Simulation summary

- the reaction AlH2(N(CH3)3)* → AlH(N(CH3)3)* + H* on Al-terminated Al3Ta(110): harmonic transition-state theory on RPBE//rev-vdW-DF2 (remark: the saddle is mainly another motion than the bond's breaking) log10 of the forward rate constant in s⁻¹ (200 °C) 7.1, log10 of the forward rate constant in s⁻¹ (300 °C) 8.3, log10 of the forward rate constant in s⁻¹ (400 °C) 9.1
- dissociation of adsorbed CHNH into adsorbed HCN and H on the Al/Co-terminated CoAl(110) surface: harmonic transition-state theory on rev-vdW-DF2 (remark: this method missed its lab check on barriers) log10 of the forward rate constant in s⁻¹ (200 °C) 1.2, log10 of the forward rate constant in s⁻¹ (300 °C) 3.3, log10 of the forward rate constant in s⁻¹ (400 °C) 4.8, log10 of the backward rate constant in s⁻¹ (300 °C, per site at unit coverages) -2.2